First-principles data

* monoclinic SrIn4As2 (C2/m), at the lattice parameters of BaIn4As2: N12 density of states N(E) averaged over approximately EF ± 0.2 eV 0.426 states/eV per atom